Simulation summary

Crystal; Case; Functional; Smallest bond length d(O–La) [Å]; max. O-La bond distance [Å]; Bond length between surface O and adsorbate C [Å]
adsorbate-free hexagonal La₂O₃(0001); "surface O atom (bonded to 3 La, and to C of the adsorbate; 0.4 Å above the adsorbate-free surface's top heavy atom) beside intact adsorbed hexafluoroacetylacetone (enol), adsorbate coverage of 0.83 per nm²"; r2SCAN+rVV10; 2.56; 2.62; 1.40